Computed values

## solid Zn4(dmae)4(Me)4, 2 formula units per primitive cell of the P42/n molecular crystal
PBE0-D4//rev-vdW-DF2 results
remark: the same calculation in rev-vdW-DF2 missed its lab check on differences between like compounds; melting and decomposition are ignored; this method overstates metal-organics' vapor pressures, on average over tenfold
log10(p_vap/Pa) at 25 °C: -5.1
log10(p_vap/Pa) at 150 °C: 1.5
log10(p_vap/Pa) at 200 °C: 3.2
log10(p_vap/Pa) at 250 °C: 4.5
solid–vapour equilibrium temperature at 1 Torr: 440 K

## solid Ga(dmae)2Cl, molecular crystal, space group Pna21, 4 formula units per primitive cell, an ordered model of a disordered crystal
rev-vdW-DF2 results
remark: this method missed its lab check on differences between like compounds; melting and decomposition are ignored; this method overstates metal-organics' vapor pressures, on average over tenfold; this functional's sublimation energies depend on the pseudopotentials
log10(p_vap/Pa) at 25 °C: -2.4
log10(p_vap/Pa) at 75 °C: 0.2
log10(p_vap/Pa) at 125 °C: 2.1
log10(p_vap/Pa) at 175 °C: 3.6
solid–vapour equilibrium temperature at 1 Torr: 399 K

## solid Hf(C4H9Se)2(C5H5)2 (C4H9Se has SMILES CC(C)(C)[Se-]), molecular crystal, space group P41212, 4 formula units per primitive cell, hypothetical packing copied from the Zr analogue
rev-vdW-DF2 results
remark: this method missed its lab check on differences between like compounds; melting and decomposition are ignored; this method overstates metal-organics' vapor pressures, on average over tenfold; this functional's sublimation energies depend on the pseudopotentials
log10(p_vap/Pa) at 25 °C: -6.4
log10(p_vap/Pa) at 150 °C: 0.6
log10(p_vap/Pa) at 200 °C: 2.3
log10(p_vap/Pa) at 250 °C: 3.7
solid–vapour equilibrium temperature at 1 Torr: 467 K

## solid Zn(C9H16NO2)2 (C9H16NO2 has SMILES COCCCN=C(C)C=C(C)[O-]), molecular crystal, space group P2/c, 2 formula units per primitive cell
r2SCAN+rVV10//rev-vdW-DF2 results
remark: the same calculation in rev-vdW-DF2 missed its lab check on differences between like compounds; melting and decomposition are ignored; a very soft mode may overstate the entropy and pressure
log10(p_vap/Pa) at 25 °C: -9.5
log10(p_vap/Pa) at 125 °C: -1.7
log10(p_vap/Pa) at 175 °C: 0.9
log10(p_vap/Pa) at 225 °C: 3.0
solid–vapour equilibrium temperature at 1 Torr: 476 K

## solid Ti(C15H28N3)(NMe2)3 (C15H28N3 has SMILES CN(C)C(=NC1CCCCC1)[N-]C1CCCCC1), molecular crystal, space group P21/c, 4 formula units per primitive cell
r2SCAN+rVV10//rev-vdW-DF2 results
remark: the same calculation in rev-vdW-DF2 missed its lab check on differences between like compounds; melting and decomposition are ignored
log10(p_vap/Pa) at 25 °C: -6.4
log10(p_vap/Pa) at 100 °C: -1.3
log10(p_vap/Pa) at 150 °C: 1.1
log10(p_vap/Pa) at 200 °C: 2.9
solid–vapour equilibrium temperature at 1 Torr: 450 K

## Re₂(CO)₁₀ as a crystalline solid, 2 formula units per primitive cell of the C2/c molecular crystal
rev-vdW-DF2 results
remark: this method missed its lab check on differences between like compounds; melting and decomposition are ignored; this method overstates metal-organics' vapor pressures, on average over tenfold; this functional's sublimation energies depend on the pseudopotentials
log10(p_vap/Pa) at -25 °C: -1.2
log10(p_vap/Pa) at 25 °C: 1.9
log10(p_vap/Pa) at 75 °C: 4.0
solid–vapour equilibrium temperature at 1 Torr: 303 K

## solid Al(acac)3, molecular crystal, space group P21/c, 4 formula units per primitive cell
r2SCAN+rVV10//rev-vdW-DF2 results
remark: the same calculation in rev-vdW-DF2 missed its lab check on differences between like compounds; melting and decomposition are ignored; a very soft mode may overstate the entropy and pressure
log10(p_vap/Pa) at 25 °C: -4.6
log10(p_vap/Pa) at 75 °C: -1.1
log10(p_vap/Pa) at 125 °C: 1.6
log10(p_vap/Pa) at 175 °C: 3.6
solid–vapour equilibrium temperature at 1 Torr: 410 K

## solid Al2(C12H18N2O2)(Me)4 (C12H18N2O2 has SMILES CC([O-])=CC(C)=NCCN=C(C)C=C(C)[O-]), crystalline molecular solid, P1̄ symmetry, primitive-cell Z = 1
PBE0-D4//rev-vdW-DF2 results
remark: the same calculation in rev-vdW-DF2 missed its lab check on differences between like compounds; melting and decomposition are ignored; this method overstates metal-organics' vapor pressures, on average over tenfold; a very soft mode may overstate the entropy and pressure
log10(p_vap/Pa) at 25 °C: -3.6
log10(p_vap/Pa) at 125 °C: 2.4
log10(p_vap/Pa) at 175 °C: 4.3
log10(p_vap/Pa) at 225 °C: 5.9
solid–vapour equilibrium temperature at 1 Torr: 393 K